Simulation summary

formula; case; method; remark; result
In-Ga-Zn oxide (amorphous, 3:1:1 metal atomic ratio); "In atom (bonded to 5 O; to 6 O without the defect; 2.42 Å from the defect) at an O vacancy (charge +2; the missing O was bonded to 2 In and 2 Zn; nearest metals Zn at 2.2 Å, In at 2.4 Å, In at 2.5 Å, Zn at 2.7 Å and Ga at 3.4 Å)"; HSE06 on r2SCAN geometries; "such values missed their lab check, which had only other elements; a learned potential made the glass"; indium-115 quadrupolar coupling C_Q 169 MHz
In-Ga-Zn oxide (amorphous, 4:1:1 metal atomic ratio); "In atom (bonded to 5 O and 1 H; to 5 O without the defect; 1.95 Å from the defect) at an O vacancy holding one H (charge -1; as H on metal; the missing O was bonded to 3 In and 1 Zn; nearest metals Ga at 1.7 Å, In at 1.7 Å, In at 2.5 Å, In at 2.9 Å and Zn at 3.2 Å)"; r2SCAN; "such values missed their lab check, which had only other elements; a learned potential made the glass; metals trap two of the electrons, and in HSE06 such forms are almost never as stable as charge +1"; "indium-115 quadrupolar coupling C_Q 193 MHz; electric-field-gradient (EFG) asymmetry η 0.69"
In-Ga-Zn oxide (amorphous, 3:2:1 metal atomic ratio); "In atom (with a share of the trapped electrons; neighbours O at 2.09, 2.12, 2.15 and 2.50 Å; nearest metal In at 2.92 Å; 3.59 Å from the defect) at interstitial H (charge -1; as a hydroxyl; nearest metals Ga at 2.4 Å, In at 2.8 Å, In at 2.9 Å, In at 3.1 Å and Ga at 3.1 Å)"; HSE06 on r2SCAN geometries; "such values missed their lab check, which had only other elements; a learned potential made the glass; metals trap two of the electrons, and in HSE06 such forms are almost never as stable as charge +1; includes a lasting rearrangement of the glass"; "indium-115 quadrupolar coupling C_Q 187 MHz; electric-field-gradient (EFG) asymmetry η 0.61"
In-Ga-Zn oxide (amorphous, 1:1:4 metal atomic ratio); "In atom (with a share of the trapped electrons; neighbours O at 2.13, 2.13 and 2.14 Å; nearest metal In at 2.76 Å; 3.46 Å from the defect) at interstitial H (charge -1; as a hydroxyl; nearest metals Zn at 2.4 Å, Zn at 2.4 Å, Ga at 3.1 Å, In at 3.4 Å and Ga at 3.4 Å)"; HSE06 on r2SCAN geometries; "such values missed their lab check, which had only other elements; a learned potential made the glass; metals trap two of the electrons, and in HSE06 such forms are almost never as stable as charge +1"; "indium-115 quadrupolar coupling C_Q -384 MHz; electric-field-gradient (EFG) asymmetry η 0.38"
amorphous InGaZnO4; "In atom (bonded to 5 O; to 6 O without the defect; 2.33 Å from the defect) at an O vacancy (charge +2; the missing O was bonded to 1 In, 2 Ga and 1 Zn; nearest metals In at 2.3 Å, Zn at 2.3 Å, Ga at 2.4 Å, Ga at 2.7 Å and Ga at 2.9 Å)"; r2SCAN; "such values missed their lab check, which had only other elements; a learned potential made the glass; includes a lasting rearrangement of the glass"; "indium-115 quadrupolar coupling C_Q 235 MHz; electric-field-gradient (EFG) asymmetry η 0.77"
amorphous In-Ga-O with In:Ga = 1:1; "In atom (bonded to 6 O; to 5 O without the defect; 2.70 Å from the defect) at interstitial H (charge +1; as a hydroxyl; nearest metals In at 2.7 Å, Ga at 2.7 Å, In at 2.7 Å, Ga at 2.8 Å and In at 2.9 Å)"; LAK on r2SCAN geometries; "such values missed their lab check, which had only other elements; a learned potential made the glass; includes a lasting rearrangement of the glass"; indium-115 quadrupolar coupling C_Q -163 MHz
amorphous In-Ga-Zn oxide (In:Ga:Zn = 1:1:2); In atom (bonded to 6 O at 2.07 to 2.22 Å), defect-free, quenched sample 6; HSE06 on r2SCAN geometries; "such values missed their lab check, which had only other elements; a learned potential made the glass"; indium-115 quadrupolar coupling C_Q 74 MHz
In-Ga-Zn oxide (amorphous, 5:1:3 metal atomic ratio); In atom (bonded to 5 O at 2.03 to 2.25 Å), pristine, quenched model 4; r2SCAN; "such values missed their lab check, which had only other elements; a learned potential made the glass"; "indium-115 quadrupolar coupling C_Q -304 MHz; electric-field-gradient (EFG) asymmetry η 0.30"
amorphous In-Zn-O with In:Zn = 1:1; "In atom (bonded to 5 O; 2.83 Å from the defect) at interstitial H (charge -1; as H on metal; nearest metals Zn at 1.7 Å, Zn at 1.8 Å, In at 2.8 Å, Zn at 2.9 Å and Zn at 3.1 Å)"; r2SCAN; "such values missed their lab check, which had only other elements; a learned potential made the glass; usually not the lowest form at this charge; the sign means little, as η is near 1"; "indium-115 quadrupolar coupling C_Q -170 MHz; electric-field-gradient (EFG) asymmetry η 0.98"
In-Ga-Zn oxide (amorphous, 10:1:1 metal atomic ratio); "In atom (bonded to 5 O; 2.55 Å from the defect) at interstitial H (charge -1; as a hydroxyl; nearest metals In at 2.5 Å, In at 2.6 Å, In at 2.8 Å, In at 2.8 Å and Zn at 3.4 Å)"; r2SCAN; "such values missed their lab check, which had only other elements; a learned potential made the glass; it may ionize in a larger cell; metals trap two of the electrons, and in HSE06 such forms are almost never as stable as charge +1"; "indium-115 quadrupolar coupling C_Q 135 MHz; electric-field-gradient (EFG) asymmetry η 0.74"
In-Ga-Zn oxide (amorphous, 3:1:2 metal atomic ratio); "In atom (bonded to 6 O; 3.67 Å from the defect) at an O vacancy (charge +2; the missing O was bonded to 3 In and 1 Zn; nearest metals In at 2.4 Å, In at 2.5 Å, In at 2.6 Å, Zn at 2.8 Å and In at 3.5 Å)"; HSE06 on r2SCAN geometries; "such values missed their lab check, which had only other elements; a learned potential made the glass"; indium-115 quadrupolar coupling C_Q -111 MHz
In-Ga-Zn oxide (amorphous, 5:1:6 metal atomic ratio); "In atom (bonded to 4 O and 1 H; to 5 O without the defect; 1.95 Å from the defect) at an O vacancy holding one H (charge +1; as H on metal; the missing O was bonded to 2 In and 2 Zn; nearest metals Zn at 2.2 Å, In at 2.2 Å, Zn at 2.6 Å, Zn at 2.6 Å and In at 2.7 Å)"; HSE06 on r2SCAN geometries; "such values missed their lab check, which had only other elements; a learned potential made the glass"; indium-115 quadrupolar coupling C_Q 290 MHz
amorphous In-Zn-O with In:Zn = 2:1; "In atom (bonded to 6 O; 3.28 Å from the defect) at interstitial H (charge +1; as a hydroxyl; nearest metals In at 2.4 Å, In at 2.7 Å, In at 2.8 Å, In at 2.9 Å and In at 3.3 Å)"; LAK on r2SCAN geometries; "such values missed their lab check, which had only other elements; a learned potential made the glass; the sign means little, as η is near 1"; indium-115 quadrupolar coupling C_Q 172 MHz
In-Ga-Zn oxide (amorphous, 1:2:1 metal atomic ratio); "In atom (bonded to 5 O; 3.47 Å from the defect) at interstitial H (charge -1; as a hydroxyl; nearest metals In at 2.6 Å, Ga at 2.6 Å, In at 2.6 Å, Ga at 2.9 Å and Ga at 3.3 Å)"; HSE06 on r2SCAN geometries; "such values missed their lab check, which had only other elements; a learned potential made the glass; metals trap two of the electrons, and in HSE06 such forms are almost never as stable as charge +1; includes a lasting rearrangement of the glass; the sign means little, as η is near 1"; indium-115 quadrupolar coupling C_Q -220 MHz
In₂O₃ in the amorphous phase; "In atom (bonded to 5 O; 3.03 Å from the defect) at interstitial H (charge +1; as a hydroxyl; nearest metals In at 2.5 Å, In at 2.6 Å, In at 2.7 Å, In at 2.8 Å and In at 3.0 Å)"; LAK on r2SCAN geometries; "such values missed their lab check, which had only other elements; a learned potential made the glass"; indium-115 quadrupolar coupling C_Q -230 MHz
amorphous In-Ga-Zn oxide (In:Ga:Zn = 2:1:1); In atom (bonded to 6 O at 2.09 to 2.34 Å), defect-free, quenched sample 3; r2SCAN; "such values missed their lab check, which had only other elements; a learned potential made the glass"; "indium-115 quadrupolar coupling C_Q -254 MHz; electric-field-gradient (EFG) asymmetry η 0.36"
amorphous In-Ga oxide (In:Ga = 1:2); "In atom (neighbours O at 2.10, 2.14, 2.16, 2.18, 2.19 and 2.27 Å; nearest metal Ga at 3.10 Å; 3.06 Å from the defect) at interstitial H (charge +1; as a hydroxyl; nearest metals Ga at 2.4 Å, Ga at 2.5 Å, In at 2.6 Å, In at 2.9 Å and In at 3.1 Å)"; HSE06 on r2SCAN geometries; "such values missed their lab check, which had only other elements; a learned potential made the glass; the sign means little, as η is near 1"; "indium-115 quadrupolar coupling C_Q -154 MHz; electric-field-gradient (EFG) asymmetry η 0.95"
In-Ga-Zn oxide (amorphous, 2:2:1 metal atomic ratio); "In atom (bonded to 5 O and 1 H; to 5 O without the defect; 2.30 Å from the defect) at interstitial H (charge -1; as H on metal; nearest metals Zn at 1.6 Å, In at 2.3 Å, In at 2.6 Å, Ga at 3.4 Å and In at 3.6 Å)"; r2SCAN; "such values missed their lab check, which had only other elements; a learned potential made the glass; usually not the lowest form at this charge"; "indium-115 quadrupolar coupling C_Q -205 MHz; electric-field-gradient (EFG) asymmetry η 0.65"
amorphous In-Ga-O with In:Ga = 3:1; In atom (bonded to 5 O at 2.08 to 2.31 Å), pristine, quenched model 3; LAK on r2SCAN geometries; "such values missed their lab check, which had only other elements; a learned potential made the glass"; indium-115 quadrupolar coupling C_Q -303 MHz
amorphous In-Ga-Zn oxide (In:Ga:Zn = 2:1:2); "In atom (bonded to 6 O; 3.83 Å from the defect) at an O vacancy holding two H (charge +2; as one H on metal and a hydroxyl; the missing O was bonded to 2 In, 1 Ga and 1 Zn; nearest metals Zn at 1.9 Å, In at 2.2 Å, Ga at 2.4 Å, In at 2.6 Å and Zn at 3.2 Å)"; LAK on r2SCAN geometries; "such values missed their lab check, which had only other elements; a learned potential made the glass"; indium-115 quadrupolar coupling C_Q 200 MHz
In-Ga-Zn oxide (amorphous, 2:3:1 metal atomic ratio); "In atom (bonded to 5 O; to 6 O without the defect; 2.50 Å from the defect) at an O vacancy holding one H (charge +1; as H on metal; the missing O was bonded to 2 In, 1 Ga and 1 Zn; nearest metals Ga at 1.8 Å, In at 2.1 Å, Zn at 2.5 Å, In at 2.5 Å and In at 3.6 Å)"; LAK on r2SCAN geometries; "such values missed their lab check, which had only other elements; a learned potential made the glass"; indium-115 quadrupolar coupling C_Q -288 MHz
amorphous In-Zn oxide (In:Zn = 1:2); In atom (bonded to 6 O at 2.13 to 2.40 Å), defect-free, quenched sample 1; r2SCAN with semicore states; "such values missed their lab check, which had only other elements; a learned potential made the glass; the sign means little, as η is near 1"; indium-115 quadrupolar coupling C_Q -163 MHz
In-Ga-Zn oxide (amorphous, 1:4:1 metal atomic ratio); "In atom (bonded to 5 O; 3.88 Å from the defect) at an O vacancy holding one H (charge +1; as H on metal; the missing O was bonded to 3 Ga; nearest metals Ga at 1.8 Å, Ga at 2.0 Å, Ga at 2.2 Å, Ga at 3.1 Å and Zn at 3.1 Å)"; HSE06 on r2SCAN geometries; "such values missed their lab check, which had only other elements; a learned potential made the glass"; indium-115 quadrupolar coupling C_Q -104 MHz